Simulation summary

formula & symmetry & system & method & remark & result \\
\hline
monoclinic HfO2 & P21/c & Mg on Hf's site next to Sc on Hf's site, charge 0, spin 1/2, about C1 symmetry, nucleus: O with 1 O at 1.33 Å, 1 Mg at 2.28 Å and 1 Hf at 2.31 Å, 1.33 Å from the atom with the most spin & hybrid DFT (HSE06) & - & ¹⁷O Fermi contact term -40.4 MHz; electron–nuclear dipolar coupling constant T for ¹⁷O (A∥ = A_iso + 2T) -78.1 MHz; net spin within the atom's Voronoi cell 0.435 electrons; local s-channel spin population (PAW-sphere projection) 0.008 electrons; p-projected spin magnetization within the atom's PAW sphere 0.366 electrons \\
SiHMe3 adsorbed on Ge(100)-(2×1), with one OH and one H on each dimer, and every OH on the same side of the row & - & 0.78 intact molecules per nm² & RPBE-D3//r2SCAN+rVV10 & not checked against measurements; at best metastable, as a reacted form is lower in r2SCAN+rVV10 & ΔE_ads (negative means binding) -0.34 eV \\
the reaction Mo(CH2CHCH2)Cp(CO)2* → Mo(CH2CCH2)Cp(CO)2* + H* on Mo(321) precovered with 10.8 O per nm² & - & 1.67 nm² cell & harmonic transition-state theory on optB88-vdW//rev-vdW-DF2 & the same calculation in rev-vdW-DF2 missed its lab check on clean surfaces' barriers; may be too fast, as any rise to the separated fragments isn't counted & common logarithm of the reaction probability per surface collision from the gas phase at 300 °C, layer blocking not included -7.4 \\
Pca2₁ HfO2 with La on 6.25% and Ta on 6.25% of the cation sites & - & (001) film, +2% biaxial strain, Hf28La2Ta2O64 SQS cell, homogeneous polarization switching via the tetragonal phase & r2SCAN+rVV10 & not checked against measurements; the path passes a structure below both polar states; the tetragonal structure is no minimum here, so the path may pass by others & ferroelectric switching barrier 38.6 meV per formula unit \\
3C-SiC & F-43m & Fe-on-Si substitution (Fe(Si)), charge state +2, 2 unpaired electrons, free-carrier scattering neglected, defect concentration 1 × 10²⁰ cm⁻³ & PBEsol (partly with r2SCAN force constants) + T-matrix and Boltzmann transport & the same calculation in r2SCAN missed its lab check on dopants that give free carriers; the defect's scattering is probably a little low; leaves out scattering by the defect's spin or reorientation; from a small supercell, whose images affect the defect strongly & average phonon-defect scattering rate at 2 THz 0.23 ns⁻¹; average phonon-defect scattering rate at 3 THz 1.3 ns⁻¹; average phonon-defect scattering rate at 4 THz 5.0 ns⁻¹; average phonon-defect scattering rate at 6 THz 100 ns⁻¹; average phonon-defect scattering rate at 8 THz 120 ns⁻¹; average phonon-defect scattering rate at 12 THz 100 ns⁻¹ \\
gallium zinc oxide (amorphous, 1 Ga per 5 Zn) & - & O atom (bonded to 1 Ga and 2 Zn at 1.81 to 1.99 Å), defect-free, melt-quenched sample 7 & DFT (r2SCAN) & such values missed their lab check; a learned potential made the glass & electric quadrupole coupling constant C_Q of the O-17 nucleus 3.88 MHz; EFG asymmetry parameter η 0.68 \\
reaction of ZrF3-NH2 (a model cluster for the oxidized zirconium nitride surface) with H2O2 in water that breaks the Zr–N bond without O–O cleavage & - & explicit solvation by 3 further H2O, 1 mol dm⁻³ etchant, mechanism in which the metal first coordinates the new ligand & ωB97M-V/SMD//B3LYP-D4 & this method missed its lab check; includes the metal's uptake of water; the metal may hold too few waters & Gibbs free energy of the reactant complex relative to the separated reactants at 25 °C -141.0 kJ mol⁻¹; Gibbs free energy change at 25 °C from the separated reactants to transition state 1 (Zr-O bond-forming step) -123.6 kJ mol⁻¹; Gibbs energy change at 25 °C from the separated reactants to the first intermediate (bond uncleaved, metal bearing a new group other than water) -127.3 kJ mol⁻¹; free energy of the second transition state (3 hydrogen transfers) with respect to the isolated reactants at 25 °C -107.2 kJ mol⁻¹; G(INT2) − G(separated reactants) at 25 °C (bond intact, new non-aqua ligand on the metal) -157.9 kJ mol⁻¹; Gibbs free energy change from the isolated reactants to transition state 3 (zirconium–nitrogen bond scission) at 25 °C -110.4 kJ mol⁻¹ \\
H-terminated Si(100)-(2×1) (initially one H per dimer atom) with 1.7 H atoms per nm² replaced by Cl & - & recoil ejection of SiCl from the surface, SiCl with 3 Si-Si bonds to the surface given 10.16 eV of translational energy straight out along the normal, its Si starting 1.95 Å under the highest atom, single run in a 1.18 nm² cell at 0 K & r2SCAN molecular dynamics & - & pull-back force on SiCl at 9.44 fs 3.53 eV/Å; pull-back force on SiCl at 19.55 fs 4.86 eV/Å; pull-back force on SiCl at 32.52 fs 3.85 eV/Å; pull-back force on SiCl at 47.51 fs 2.09 eV/Å; pull-back force on SiCl at 65.11 fs 1.81 eV/Å; pull-back force on SiCl at 87.11 fs 1.46 eV/Å \\
interstitial H in amorphous In-Ga-Zn oxide (In:Ga:Zn = 5:1:6) & - & - & HISS + transition-state theory with r2SCAN prefactors & a learned potential made the glass; the activation energy is too high, to judge by measurements & σEa of the defect diffusion coefficient over samples, charge +1, 100 to 400 °C 0.14 eV \\
indium gallium oxide (amorphous, 2 In per 1 Ga) & - & O atom (neighbours In at 2.11 Å (which has 5 O), In at 2.12 Å (6 O), In at 2.29 Å (5 O), In at 2.57 Å (6 O); 2.57 Å from the defect) at an O vacancy (charge 0; the missing O was bonded to 3 In; nearest metals In at 1.6 Å, In at 1.9 Å, In at 2.3 Å, In at 3.3 Å and In at 3.5 Å) & LAK with a full core hole on r2SCAN geometries & such values missed their lab check; a learned potential made the glass & O K-edge absorption onset shift relative to the same atom without the defect -0.35 eV; O K-edge absorption centroid shift relative to the same atom without the defect -0.10 eV \\
Nb5/Ta(110) & - & most stable structure located, not reacted with the substrate & RPBE & the same calculation in r2SCAN+rVV10 missed its lab check & per-atom dissociation energy of the supported cluster into isolated adatoms 0.60 eV; single-atom removal energy, referenced to an isolated adatom on the surface 0.72 eV; E_f/atom, referenced to the bulk metal 0.34 eV; cohesive energy per atom of the adsorbed cluster, including its bonding to the surface, vs. free atoms (positive = bound) 6.05 eV; energy required to break up into separate 3- and 2-atom clusters on the surface 0.88 eV \\
CF2 on the fluorinated (111) surface of bixbyite Y2O3 carrying 9.3 F atoms per nm² & - & coverage 0.52 per nm², reacted: split into CF (on O and Y) and F (on Y), 1 C-F bond opened & HSE06-D3//r2SCAN+rVV10 & not checked against measurements; one of several forms of this termination; other products may be lower & reactive adsorption energy from the gas (negative if exothermic) -2.32 eV \\
freestanding monolayer h-BN & - & recoil ejection of N from the surface, 4.06 nm² cell at 0 K, topmost N with 3 N-B bonds to the surface, kick at 50° from the outward normal and a random open azimuth & HSE06 on r2SCAN geometries & not checked against measurements & neutral N removal energy at frozen geometry 13.44 eV \\
wurtzite-type GaN with magnesium substituted on 12.5% and germanium on 12.5% of the cation sites & - & no applied stress, one quasirandom Ga36Mg6Ge6N48 supercell, single-domain homogeneous reversal by way of the h-BN-type structure & r2SCAN+rVV10 & this method missed its lab check; real films switch at far lower fields & intrinsic switching field from the maximum slope of the energy path, forward 40.0 MV/cm; Ec (intrinsic, max. path slope, backward) 40.1 MV/cm \\
an extra O atom in amorphous Ru80P20 & - & in one cell, at the highest saddle of the easiest endless path, with nearby atoms Ru 1.95, Ru 2.00, Ru 2.03, Ru 2.06 Å away, without zero-point energy & DFT (r2SCAN) & not checked against measurements; for H in metallic glasses such barriers are mostly above the measured ones; a learned potential made the glass & overall activation barrier per atom for permeation from triplet O2 in the gas phase 0.88 eV \\
fluorinated (111) facet of bixbyite In2O3 carrying 3.4 F per square nanometre & - & top In atom (originally bonded to 3 O and 3 F) carrying 1 N2H4, lateral cell area of 1.78 nm² & r2SCAN+rVV10 & a state may be metastable & net Bader charge on the In atom 1.94 e; total Bader charge of the ligands 0.20 e; In atom outward displacement 0.21 Å; minimum bond length of the In atom to the surface 2.12 Å; number of remaining In–surface bonds 6 \\
atomic H adsorbed on Si-terminated PtSi(011) (axes b < a < c) precovered with 5.1 F per nm² & - & 1.58 nm² cell & rev-vdW-DF2 & - & Bader charge on the adsorbate (net) -0.04 e; ΔΦ_ads -0.01 eV; wavenumber of the stiffest harmonic adsorbate mode 1980 1/cm \\
alpha-SnO & P4/nmm & N–H defect pair (N(O)–H(i)), charge 0, atom: N with 1 H at 1.03 Å, 3 Sn at 2.18 to 2.19 Å and 2 O at 2.70 Å, part of the defect & r2SCAN ΔSCF & such values missed their lab check & N 1s core-level binding energy shift relative to substitutional N on the O site in charge state -1 1.13 eV; N 1s BE shift due to initial-state effects, relative to the N-on-O defect at q = -1 0.73 eV; final-state screening term in ΔEB(N 1s) relative to N_O(q = -1) 0.40 eV \\
Ti & P6_3/mmc & P in an interstitial position (P(i)), P at its preferred site, with 6 Ti in its coordination shell & DFT (r2SCAN) & - & partial charge on phosphorus from Bader analysis -2.02 e; P Bader volume 20.7 Å^3 \\
the aqueous cleavage of the Si-O bond of SiF3-OSn(OH)3 (a cluster model of a silicate of Sn) by acid hydrolysis with H3O⁺ & - & 3 further explicit waters, etchant at 1 mol/L, an alternative to the lowest path found, associative path & r2SCAN-D4/SMD//B3LYP-D4 & this method missed its lab check; the metal has fewer neighbors than in many solids, so may react far more easily than its film; the metal may hold too few waters; forms with a further bridge, which can be much lower, were left out & Δ‡G at 25 °C (greatest increase from the reactants or any preceding local minimum) 35.0 kJ mol⁻¹ \\
beta-Ga2O3 & C2/m & K-on-Ga substitution (K(Ga)), charge +2, spin 2, on the Ga site with 4 O at a mean 1.84 Å, about C1 symmetry, nucleus: O with 3 Ga at 2.00 to 2.04 Å and 1 K at 2.26 Å, 3.79 Å from the atom with the most spin & r2SCAN on HSE06 geometries & a lower, rearranged state exists; the ground state is unsure & nuclear quadrupole coupling constant of ¹⁷O -10.7 MHz; net spin within the atom's Voronoi cell 0.701 electrons \\
rutile GeO2 & - & Tc-on-Ge substitution (Tc(Ge)), μ_tot(q = +2) = 1 μB, μ_tot(q = +1) = 2 μB & hybrid DFT (HSE06) & such values missed their lab check & relaxation energy in charge state +2, from the equilibrium geometry of charge state +1 0.78 eV; Huang–Rhys factor S for relaxation in charge state +2 from the geometry of charge state +1 11; effective vibrational energy ħΩ of the charge +2 state along the +2/+1 configuration coordinate 64 meV; relaxation energy in charge state +1, from the equilibrium geometry of charge state +2 0.79 eV; Huang–Rhys factor S for relaxation in charge state +1 from the geometry of charge state +2 11; effective vibrational energy ħΩ of the charge +1 state along the +2/+1 configuration coordinate 65 meV \\
β-Si3N4 & P6_3/m & B–Mg defect pair (B(Si)–Mg(Si)), charge 0, spin 1/2, about C1 symmetry, nucleus: Mg with 4 N at 1.90 to 2.06 Å, part of the defect, 2.06 Å from the atom with the most spin & PBEsol on HSE06 geometries & the isotropic part lacks core polarization & ²⁵Mg isotropic hyperfine coupling constant 1.58 MHz; ²⁵Mg axial hyperfine parameter b (A∥ = a + 2b) -0.50 MHz \\
bare TiN (100) substrate & - & C atom (bonded to 2 H and 2 C; one of 2 alike) of intact adsorbed BuOH, surface coverage 0.86 nm⁻² & r2SCAN ΔSCF on r2SCAN+rVV10 geometries & not checked against measurements & initial-state part of the C 1s shift (relative to C bonded to 2 H and 2 C in gaseous BuOH, a mean over 2 such atoms, after adding the adsorbate-free surface's work function) 0.61 eV \\